A (112̄0)-oriented surface of ordered Cd₀.₅Zn₀.₅Te (space group P3m1) (slab thickness = 8.8 Å) was studied in PBE0@PBE, where its theoretical minimum direct band gap equals 3.195 eV.
The (100) surface of Te8Se (space group C2) (3.7 Å film) was studied in DFT (PBEsol), where its theoretical minimum direct band gap equals 1.259 eV.